Simulation summary

Ni3InSnSe2 in R-3m, neutral Sn vacancy, 28-atom cell, from the pure elements / DFT (r2SCAN) / formation energy: 1.2 eV
Al3Co2 in R-3m / EAM (force field) (remark: doubtful: it relaxed to a cell whose proportions differ from the given one's by over 8%) / C44: 40.96 GPa / Poisson's ratio (Voigt–Reuss–Hill average): 0.296 / longitudinal wave velocity of the polycrystalline aggregate: 5.686 km s⁻¹ / transverse sound velocity vt of the polycrystalline aggregate: 3.061 km s⁻¹ / θD from elastic constants: 419.8 K
Ni2CuAl4 in C2/m, Pd substituting for Ni (site 2 of 2), 25% Pd / DFT (PBEsol) / a: 4.040 angstrom / lattice parameter b: 4.042 angstrom / lattice constant c: 22.97 angstrom / avg. dopant–NN distance (8 neighbors): 2.641 angstrom / relative change in volume per atom: 2.711 %
LiNbO3-type ZnGeO3 in R3c, Rh incorporated on the Ge sublattice, 12.5% Rh-doped / DD-PBE0 / calculated energy separation between the highest filled and lowest empty states: 2.244 eV / total spin moment ms of the cell: 1 Bohr magnetons / maximum site-projected spin moment: 0.619 Bohr magnetons
AlGa5N3As3 in P31m / PET-MAD-S 1.6 (machine-learned potential) / lowest zone-center optical phonon frequency (negative if imaginary): 94.11 cm^-1
Sn2Cu2La3 (100) surface in Immm, film 10.9 angstroms in thickness / hybrid DFT (HSE06) / total magnetic moment per atom: 0.1 μB per atom
YScO3 in Pnma, (001) surface, 8.1 Å film / HSE12 / calculated E_gap: 5.5 eV [experiment: YScO3 (amorphous): band gap = 6.0 eV (film)]
L21 AlRh2Mn (110) surface, film 6.3 angstroms in thickness / PBEsol+DMFT / maximum dynamically screened moment of a d shell in the paramagnetic state: 4.058 Bohr magnetons / maximum equal-time d-shell moment: 4.144 Bohr magnetons
TiCoSi in P4/nmm / MN12-L (remark: doubtful: the average over energy may be far from the value at the Fermi level itself, and can even change the other way) / DOS within ~0.4 eV of EF: 0.606 states/eV per atom
AgMn2AsTe4 in I-42m / optB86b-vdW (remark: not the ground state; doubtful: it includes the strain energy of another functional's geometry) / ΔHf: 0.1 eV/atom
Cr2ZnBaO8 in R-3, neutral vacant Ba site, 48-atom simulation cell / DFT (r2SCAN) / mean outward NN displacement Δr around the defect: 0.070 angstrom / largest atomic shift in the host crystal: 0.082 angstrom
Ba4TeI4 in C2/m / DFT (r2SCAN) / mean atomic volume: 47 A^3/atom